crystal  space group  method  remark  result
B2NP  Cm  DFT-LDA  doubtful  static dielectric constant 9
ordered NaTa0.5Nb0.5O3  R3  MACE-MPA-0 (machine-learned potential)  -  Hill shear modulus 57.70 GPa; Young's modulus (Voigt–Reuss–Hill average) 147.5 GPa; ω_max(Γ) of the simulation cell 906.1 cm-1; enthalpy of mixing ΔH_mix from the R3c end members NaNbO3 and NaTaO3 0.379 meV per atom; VRH Poisson's ratio 0.278; longitudinal sound velocity v_l (polycrystalline) 5.807 km s⁻¹